We ran HSE06 + SOC on electrons in SrTiGe2O7 (space group C2) (remark: The electrons are so heavy that they may hop rather than move in bands, which the calculation assumes) and found that its Seebeck coefficient at 300 K (doping 1e+18 per cm³) is -749 μV/K, its Seebeck coefficient at 300 K (doping 1e+19 per cm³) is -551 μV/K, its Seebeck coefficient at 300 K (doping 1e+20 per cm³) is -354 μV/K and its Seebeck coefficient at 300 K (doping 1e+21 per cm³) is -162 μV/K.
We ran HSE06 + SOC on holes in Pb6S5 (space group C2/m) and found that its Seebeck coefficient at 300 K (doping 1e+18 per cm³) is -13 μV/K, its Seebeck coefficient at 300 K (doping 1e+19 per cm³) is -11 μV/K, its Seebeck coefficient at 300 K (doping 1e+20 per cm³) is 10 μV/K and its Seebeck coefficient at 300 K (doping 1e+21 per cm³) is 27 μV/K.
We ran HSE06 + SOC on electrons in SrZnCl4 (space group I41/a) and found that its Seebeck coefficient at 300 K (doping 1e+18 per cm³) is -377 μV/K, its Seebeck coefficient at 300 K (doping 1e+19 per cm³) is -189 μV/K, its Seebeck coefficient at 300 K (doping 1e+20 per cm³) is -57 μV/K and its Seebeck coefficient at 300 K (doping 1e+21 per cm³) is -51 μV/K.
When n-type carriers in GaAl4Sb5 (space group Imm2) is calculated with r²SCAN + SOC, the Seebeck coefficient at 300 K (doping 1e+18 per cm³) is -452 μV/K, the Seebeck coefficient at 300 K (doping 1e+19 per cm³) is -267 μV/K, the Seebeck coefficient at 300 K (doping 1e+20 per cm³) is -123 μV/K and the Seebeck coefficient at 300 K (doping 1e+21 per cm³) is -49 μV/K.
We ran HSE06 + SOC on n-type carriers in Cd8Te7Se (space group F-43m) and found that its Seebeck coefficient at 300 K (doping 1e+18 per cm³) is -211 μV/K and its Seebeck coefficient at 300 K (doping 1e+19 per cm³) is -71 μV/K.
When electrons in NaC3H2O3N3·H2O (space group P-1) is calculated with r²SCAN + SOC (remark: The electrons are so heavy that they may hop rather than move in bands, which the calculation assumes), the Seebeck coefficient at 300 K (doping 1e+18 per cm³) is -693 μV/K, the Seebeck coefficient at 300 K (doping 1e+19 per cm³) is -494 μV/K, the Seebeck coefficient at 300 K (doping 1e+20 per cm³) is -295 μV/K and the Seebeck coefficient at 300 K (doping 1e+21 per cm³) is -92 μV/K.
When holes in LiBaB3S6 (space group Cc) is calculated with r²SCAN + SOC, the Seebeck coefficient at 300 K (doping 1e+18 per cm³) is 662 μV/K, the Seebeck coefficient at 300 K (doping 1e+19 per cm³) is 464 μV/K, the Seebeck coefficient at 300 K (doping 1e+20 per cm³) is 269 μV/K and the Seebeck coefficient at 300 K (doping 1e+21 per cm³) is 90 μV/K.
When n-type carriers in fergusonite yttrium orthoniobate (space group C2/c) is calculated with r²SCAN + SOC, the Seebeck coefficient at 300 K (doping 1e+18 per cm³) is -667 μV/K, the Seebeck coefficient at 300 K (doping 1e+19 per cm³) is -469 μV/K, the Seebeck coefficient at 300 K (doping 1e+20 per cm³) is -276 μV/K and the Seebeck coefficient at 300 K (doping 1e+21 per cm³) is -118 μV/K.